Computed values

- amorphous SiO2 film surface with an areal OH density of 4.1/nm², reaction [C4H9O3P]H* + Hf(NMe2)4 → [C4H9O3P]Hf(NMe2)3* + HNMe2 (Hf(NMe2)4 = tetrakis(dimethylamido)hafnium) at a full inhibitor layer of butylphosphonic acid (bound by BuPO3H2 + OH* → PC4H10O3* + H2O; 3.4 per nm²), 1.45 nm² supercell: HSE06-D3(BJ)//r2SCAN+rVV10 (remark: not checked against measurements; one patch of a glass that a learned potential made; the slab has a lower form; the top may be a constrained point on the way into the layer) transition-state energy relative to the separated reactants -0.44 eV